At the HSE level, interstitial Ge in diamond cubic Si (Fd-3m) (net spin 1 μB at charge +1 and 0 μB at charge 0, in a metastable form at charge 0) (remark: one charge is never the lowest (negative U); such values missed their lab check) shows a Franck–Condon shift d_FC in charge state +1, from the geometry of charge state 0 of 0.36 eV, a Huang–Rhys factor on the q = +1 potential energy surface, starting from the q = 0 structure of 31, an energy of the effective phonon mode at charge +1, 1D configuration coordinate for the +1/0 transition of 11 meV, an energy of the effective phonon mode at charge 0, 1D configuration coordinate for the +1/0 transition of 9 meV and an emission FWHM at 0 K for hole capture in charge state 0 of 0.15 eV.

According to HISS, a Si dangling bond (backed by two N and one O) with added H near the interface of Si2N2O on Si(001) (distance from interface 1 into the amorphous Si2N2O: 3.5 Å) (remark: one site in one model; a lower structure may be missing; not checked against measurements) has a passivation reaction energy referenced to molecular H2 (E_F at Si mid-gap, negative = exothermic) of -1.90 eV.

At the transition-state theory on optB88-vdW//r2SCAN+rVV10 level, the reaction Si2Cl6 → Si(SiCl3)Cl2* + Cl* at a full inhibitor layer of aniline (bound by aniline → C6H6N* + ½ H2; 2.0 per nm²), less one molecule per cell, on clean tungsten (110) surface (10 Pa gas pressure, 1.48 nm² cell) (remark: not checked against measurements; an upper limit; other bonds change too; with estimated vibrations) shows a log10(net TOF / s⁻¹) at 250 °C, without competing reactions of 4.1, a log10(net TOF / s⁻¹) at 400 °C, without competing reactions of 4.1 and a log10(net TOF / s⁻¹) at 550 °C, without competing reactions of 4.0.

At the r2SCAN ΔSCF on r2SCAN+rVV10 geometries level, a Cl atom (in Cl3MoO; bonded to Mo, and to Cu of the surface) of reacted MoOCl4 (split into Cl3MoO (on Cu) and Cl (on Cu)) on adsorbate-free Cu(111) (adsorbate coverage of 1.14 per nm²) (remark: not checked against measurements; other products may be lower) shows a Cl 2p3/2 binding energy shift relative to Cl bonded to Mo in gas-phase MoOCl4 (work function of the adsorbate-free surface added) of -2.62 eV, an initial-state contribution to the Cl 2p3/2 core-level shift relative to Cl bonded to Mo in gas-phase MoOCl4, with the work function of the adsorbate-free surface added of -0.25 eV and an electronic relaxation part of the work-function-corrected chlorine 2p3/2 XPS shift vs. Cl attached to Mo in MoOCl4 vapour (Φ of the adsorbate-free surface added) of -2.37 eV.

According to r2SCAN ΔSCF, a Zn atom (with a share of the trapped electrons; neighbours O at 1.96, 1.99 and 2.04 Å; nearest metal Zn at 2.48 Å; 2.11 Å from the defect) at an O vacancy holding one H (charge -1; as H on metal; the missing O was bonded to 1 In, 1 Ga and 2 Zn; nearest metals Zn at 1.6 Å, In at 1.6 Å, Zn at 2.1 Å, Zn at 2.4 Å and Ga at 2.9 Å) in amorphous In-Ga-Zn oxide (In:Ga:Zn = 1:1:4) (remark: not checked against measurements; a learned potential made the glass; it may ionize in a larger cell; metals trap two of the electrons, and in HSE06 such forms are almost never as stable as charge +1; without the cell's charged background, about 0.2 eV higher per unit of positive charge) has a Zn 2p core-level binding energy shift relative to the Zn average in the defect-free film of 0.00 eV.

At the DD-r2SCAN level, interstitial C in alpha-quartz SiO2 (P3221) (net spin 0 μB at charge +2 and 1 μB at charge +1) (remark: the same atoms are lower as another defect; one charge is never the lowest (negative U); such values missed their lab check) shows a vertical emission energy for radiative electron capture at charge state +2 of 3.49 eV, a vertical optical transition energy for electron ionization at q = +1 of 10.50 eV, a photon energy of vertical emission on hole capture at charge +1, if radiative of 0.08 eV and a vertical optical transition energy for hole ionization at q = +2 of 7.09 eV.

At the rev-vdW-DF2 level, B2 on Al/Ir-terminated IrAl(110) (remark: this method missed its lab check) shows an E_form using BH3 gas and H2 gas as references of -1.16 eV.

At the r2SCAN+rVV10 level, a free-standing (010) film of 6 cation layers cut from antipolar orthorhombic (Pbca) ZrO2 (indexed on a 10.1 × 5.3 × 5.1 Å cell, with 2 × (O replaced by 2 F) on each face per 51 Å² cell) (remark: not checked against measurements) shows a distance between cation planes 1 and 2, counting inward from the surface (average of top and bottom faces) of 2.600 Å, a distance between cation planes 2 and 3, counting inward from the surface (average of top and bottom faces) of 2.640 Å and a distance between cation planes 3 and 4, counting inward from the surface (average of top and bottom faces) of 2.626 Å.

At the HSE level, Sb_Se defect in a free-standing 2H-MoSe2 monolayer (remark: a lower bound, as the guest's own compounds aren't counted; not checked against measurements) shows an E_form (neutral, Mo-rich, solid Sb reservoir) of 1.02 eV and an E_form (neutral, Se-rich, solid Sb reservoir) of 2.18 eV.

According to HISS, an N vacancy near the interface of Al2O3 on GaN(0001) (4.1 Å into the GaN from interface 1, the Ga face, (0001), of GaN against Al2O3, at a site bonded to 4 Ga) (remark: one site in one model; shallow levels aren't counted) has a lowest-energy charge state with the Fermi level at the GaN valence band edge of 3 e and a stable defect charge state at E_F = E_C of GaN of -1 e.

At the RPBE ΔSCF on r2SCAN+rVV10 geometries level, an I atom (bonded to Si, and to Mo of the surface) of intact adsorbed SiH2I2 on O(2×1)/Mo(110) with threefold-hollow adsorption at θ_O = 0.5 (adsorbate coverage of 0.89 per nm²) (remark: not checked against measurements; at best metastable, as a reacted form is lower) shows an I 3d5/2 binding energy shift relative to I bonded to Si in gas-phase SiH2I2 (work function of the adsorbate-free surface added) of -1.15 eV.

According to CCSD(T)//PBE0-D3(BJ), the gas-phase reaction MoF5 + NH3 → MoF4(NH2) + HF (remark: not checked against measurements) has a 298 K reaction enthalpy of -36.4 kJ mol⁻¹.

At the RPBE on rescaled rev-vdW-DF2 geometries level, Ga in place of one Ni atom 4.4 Å below the Ni-terminated δ-Ni2Si(100) surface (axes b < a < c) (remark: the same calculation in rev-vdW-DF2 missed its lab check on pure metals; the clean slab may be magnetic) shows a formation energy of substitutional Ga on the Ni site relative to GaH3(g) − 3/2 H2(g) and ferromagnetic Ni(s) of 0.24 eV.

According to r2SCAN+rVV10//rev-vdW-DF2, the reaction SiCl2SiCl3* → SiCl3* + SiCl2* on Co/Si-terminated CoSi(100) (remark: the same calculation in rev-vdW-DF2 missed its lab check; an adsorbate has partly split; the saddle has no imaginary mode on a rigid slab; the barrier may be far too high, as the path may not begin at the reactant's lowest pose; the slab's lower magnetic state isn't used) has an activation barrier relative to the adsorbed reactant of 0.55 eV.

According to r2SCAN+SOC + Boltzmann transport with a constant mean free path, Al5V2Ge5 (Cmcm) (crystal structure from r2SCAN, cell edges a, c, b in order of increasing length) (remark: not checked against measurements) has a transverse orbital magnetoresistance ratio averaged over three axes for field times mean free path of 100 T nm of 2.9 %, a transverse orbital magnetoresistance ratio averaged over three axes for field times mean free path of 1000 T nm of 67 %, a longitudinal orbital magnetoresistance Δρ/ρ at Bℓ = 100 T nm, averaged over three axes of 0.65 % and a longitudinal orbital magnetoresistance Δρ/ρ at Bℓ = 1000 T nm, averaged over three axes of 10 %.

At the rev-vdW-DF2 level, solid Ga(C4H11N)H3 (C4H11N has SMILES CC(C)(C)N) (molecular crystal, space group Pnma, 4 formula units per primitive cell) shows an average Ga-N bond distance of 2.094 Å, a nearest H–H distance between neighbouring molecules of 2.20 Å, a smallest intermolecular C–H separation of 3.01 Å, a smallest intermolecular N–H separation of 3.09 Å and a smallest intermolecular Ga–N separation of 4.18 Å.

At the r²SCAN level, an unsupported (100) film with a thickness of 0.76 nm, made of Rh (Fm-3m) (4-atomic-layer slab, ordered Cl adsorption on the top side at a coverage of 6.9 × 10¹⁴ atoms/cm²) shows a DOS(E_F) normalised by the number of atoms in the conductor of 1.63 states/(eV atom).

At the PBEsol (partly with r2SCAN force constants) + T-matrix and Boltzmann transport level, vanadium replacing Al in α-Al2O3 (R-3c) (q = -1, S = 3/2, n_def = 1×10²⁰ cm⁻³, without phonon–carrier scattering, orientational average) (remark: the same calculation in r2SCAN missed its lab check on dopants that give free carriers; leaves out scattering by the defect's spin or reorientation) shows a LTC at 300 K with the defect modelled solely by its mass difference ΔM of 34.4 W/mK.

According to RPBE, an ordered alloy with yttrium at a site fraction x = 1/2 on the aluminum sublattice of AlN (P6_3mc) (wurtzite, charge-neutral AlYN2 cell, space group P3m1, Y occupying entire (0001) planes, (10-10)[-12-10] shear with all other stress components relaxed) has a shear stress based on instantaneous area at a shear strain γ of 14.9% of 4.98 GPa, a shear stress based on instantaneous area at a shear strain γ of 15.8% of 4.93 GPa, a shear stress based on instantaneous area at a shear strain γ of 16.6% of 4.83 GPa and a shear stress based on instantaneous area at a shear strain γ of 17.5% of 4.60 GPa.

According to PBE0-D3(BJ), gaseous Ni(iPrCp)2 has a relative energy of the broken-symmetry singlet (triplet = 0) of 39.0 kJ mol⁻¹.

At the r²SCAN level, S_Ti at the (011) twin boundary in C54 TiSi2 (one solute per 1.13 nm² of boundary, lattice parameters ordered a < b < c) (remark: not checked against measurements) shows an E_seg at the most stable segregation site, relative to a substitutional site in bulk TiSi2 (negative if bound) of -0.67 eV.

According to ωB97X-D3(BJ), gaseous MoH(O)(OSi(NH2)3)Br2 has a total dipole moment of 5.69 D.

According to GGA-PBEsol, the band of the Ge-Si stretch of SiH3 bonded to Ge (one mode per cell) at the reacting site before the step SiH3* → SiH* + H2(g) (at two bonded surface atoms (Ge-SiH3 and Ge-H)) on otherwise H-passivated (110) surface of Ge (simulation cell of 1.4 nm²) (remark: not checked against measurements) has an IR band intensity per simulation cell (electric field along the surface normal) of 0.0 km/mol.

According to r2SCAN+rVV10, a single Mo adatom on Ru(0001), with a full layer of H in fcc hollows has a nearest-neighbor H distance at the saddle point of the minimum-barrier hop of 1.84 Å, an adatom z coordinate at the saddle point of the easiest hop, with the clean surface's topmost atom at z = 0 of 0.78 Å, a Bader partial charge at the lowest-barrier hop's transition state of 0.74 e and an absolute Hirshfeld spin moment of the adatom at the saddle point of the easiest hop of 0.00 Bohr magnetons.